Calculated properties

Compound  System  Method  Remark  Result
polar orthorhombic (Pca21) Hf0.5Zr0.5O2 with Gd on 6.25% of the cation sites and compensating vacancies on 1.56% of the O sites  stress-free, one quasi-random Hf15Zr15Gd2O63 cell, single domain, axis 1 the long one and 3 along the polarization as counted from fluorite  r²SCAN+rVV10  not checked against measurements  piezoelectric constant e33 -1.52 C/m²; piezoelectric constant e31 -1.37 C/m²; piezoelectric constant e32 -1.65 C/m²; piezoelectric constant e15 -0.20 C/m²; piezoelectric constant e24 0.65 C/m²
wurtzite-structure AlN containing 16.7 at.% magnesium and 16.7 at.% hafnium relative to total cations  (0001) film at -2% biaxial strain, one quasi-random Al32Mg8Hf8N48 cell, single domain  DFT-r2SCAN  not checked against measurements  piezoelectric constant e33 1.69 C/m²; piezoelectric constant e31 -0.72 C/m²; piezoelectric constant e15 -0.43 C/m²; piezoelectric constant e31,f of a clamped film -1.43 C/m²
wurtzite-structure AlN containing 8.33 at.% magnesium and 8.33 at.% zirconium relative to total cations  (0001) film at +1% biaxial strain, one quasi-random Al40Mg4Zr4N48 cell, single domain  r²SCAN+rVV10  not checked against measurements  piezoelectric constant e33 2.16 C/m²; piezoelectric constant e31 -0.62 C/m²; piezoelectric constant e15 -0.25 C/m²; piezoelectric constant e31,f of a clamped film -1.51 C/m²
wurtzite AlN with Li on 2.08% of the cation sites and Si on 4.17% of the cation sites  stress-free, one quasi-random Al45Si2LiN48 cell, single domain  DFT-PBEsol  not checked against measurements  piezoelectric constant e33 1.61 C/m²; piezoelectric constant e31 -0.64 C/m²; piezoelectric constant e15 -0.34 C/m²; piezoelectric constant e31,f of a clamped film -1.13 C/m²
polar orthorhombic (Pca21) Hf0.5Zr0.5O2 with Fe on 12.5% of the cation sites and compensating vacancies on 3.12% of the O sites  stress-free, one quasi-random Hf14Zr14Fe4O62 cell, single domain, axis 1 the long one and 3 along the polarization as counted from fluorite  r²SCAN+rVV10  not checked against measurements  piezoelectric constant e33 -1.37 C/m²; piezoelectric constant e31 -1.67 C/m²; piezoelectric constant e32 -1.53 C/m²; piezoelectric constant e15 -0.18 C/m²; piezoelectric constant e24 0.45 C/m²
wurtzite-structure GaN containing 4.17 at.% strontium and 4.17 at.% hafnium relative to total cations  stress-free, one quasi-random Ga44Sr2Hf2N48 cell, single domain  DFT-PBEsol  not checked against measurements  piezoelectric constant e33 0.93 C/m²; piezoelectric constant e31 -0.43 C/m²; piezoelectric constant e15 -0.30 C/m²; piezoelectric constant e31,f of a clamped film -0.72 C/m²
polar orthorhombic (Pca21) ZrO2 with Gd on 6.25% of the cation sites and compensating vacancies on 1.56% of the O sites  (001) film at 0% biaxial strain, one quasi-random Zr30Gd2O63 cell, single domain, axis 1 the long one and 3 along the polarization as counted from fluorite  DFT-r2SCAN  not checked against measurements  piezoelectric constant e33 -1.03 C/m²; piezoelectric constant e31 -1.07 C/m²; piezoelectric constant e32 -1.59 C/m²; piezoelectric constant e15 -0.10 C/m²; piezoelectric constant e24 0.85 C/m²
wurtzite Al₀.₆₇Sc₀.₃₃N with 8.33% Ga on the cation sublattice  (0001) film at +2% biaxial strain, one quasi-random Al28Sc16Ga4N48 cell, single domain  DFT-PBEsol  not checked against measurements  piezoelectric constant e33 3.47 C/m²; piezoelectric constant e31 -0.75 C/m²; piezoelectric constant e15 -0.14 C/m²; piezoelectric constant e31,f of a clamped film -3.86 C/m²
wurtzite AlN doped with Hf (6.25% of cation sites), charge-compensated by cation vacancies (2.08% of cation sites)  (0001) film at 0% biaxial strain, one quasi-random Al44Hf3N48 cell, single domain  DFT (LDA)  not checked against measurements  piezoelectric constant e33 1.87 C/m²; piezoelectric constant e31 -0.63 C/m²; piezoelectric constant e15 -0.37 C/m²; piezoelectric constant e31,f of a clamped film -1.32 C/m²
polar orthorhombic HfO₂ (space group 29) with cation-site Dy at 12.5% and compensating O vacancies on 3.12% of the O sublattice  stress-free, one quasi-random Hf28Dy4O62 cell, single domain, axis 1 the long one and 3 along the polarization as counted from fluorite  DFT-PBEsol  not checked against measurements  piezoelectric constant e33 -0.65 C/m²; piezoelectric constant e31 0.01 C/m²; piezoelectric constant e32 -0.99 C/m²; piezoelectric constant e15 0.27 C/m²; piezoelectric constant e24 0.70 C/m²
wurtzite-structure AlN containing 8.33 at.% magnesium and 8.33 at.% titanium relative to total cations  (0001) film at 0% biaxial strain, one quasi-random Al40Mg4Ti4N48 cell, single domain  DFT (LDA)  not checked against measurements  piezoelectric constant e33 2.02 C/m²; piezoelectric constant e31 -0.67 C/m²; piezoelectric constant e15 -0.31 C/m²; piezoelectric constant e31,f of a clamped film -1.50 C/m²
polar orthorhombic (Pca21) Hf0.5Zr0.5O2 with Gd on 6.25% of the cation sites and compensating vacancies on 1.56% of the O sites  (001) film at -1% biaxial strain, one quasi-random Hf15Zr15Gd2O63 cell, single domain, axis 1 the long one and 3 along the polarization as counted from fluorite  DFT-r2SCAN  not checked against measurements  piezoelectric constant e33 -1.06 C/m²; piezoelectric constant e31 -1.13 C/m²; piezoelectric constant e32 -1.59 C/m²; piezoelectric constant e15 -0.13 C/m²; piezoelectric constant e24 0.72 C/m²
wurtzite ZnO with 8.33% Ca on the cation sublattice  (0001) film at -1% biaxial strain, one quasi-random Zn44Ca4O48 cell, single domain  r²SCAN+rVV10  not checked against measurements  piezoelectric constant e33 1.33 C/m²; piezoelectric constant e31 -0.72 C/m²; piezoelectric constant e15 -0.54 C/m²; piezoelectric constant e31,f of a clamped film -1.49 C/m²
wurtzite GaN with 8.33% La on the cation sublattice  (0001) film at -2% biaxial strain, one quasi-random Ga44La4N48 cell, single domain  DFT (LDA)  not checked against measurements  piezoelectric constant e33 0.73 C/m²; piezoelectric constant e31 -0.69 C/m²; piezoelectric constant e15 -0.52 C/m²; piezoelectric constant e31,f of a clamped film -0.93 C/m²
V- and N-doped o-HfO₂ (Pca2₁), V on 6.25% of cation sites and N on 3.12% of anion sites  stress-free, one quasi-random Hf30V2O62N2 cell, single domain, axis 1 the long one and 3 along the polarization as counted from fluorite  DFT-HSE06  not checked against measurements  piezoelectric constant e33 -1.43 C/m²; piezoelectric constant e31 -2.79 C/m²; piezoelectric constant e32 -1.66 C/m²; piezoelectric constant e15 -0.56 C/m²; piezoelectric constant e24 0.51 C/m²
Ti-alloyed polar Pca2₁ Hf₀.₅Zr₀.₅O₂ with Ti on 6.25% of cation sites  (111) film at -2% biaxial strain, one quasi-random Hf15Zr15Ti2O64 cell, single domain, axis 1 the long one and 3 along the polarization as counted from fluorite  r²SCAN+rVV10  not checked against measurements  piezoelectric constant e33 -1.98 C/m²; piezoelectric constant e31 -1.50 C/m²; piezoelectric constant e32 -1.92 C/m²; piezoelectric constant e15 -0.24 C/m²; piezoelectric constant e24 0.78 C/m²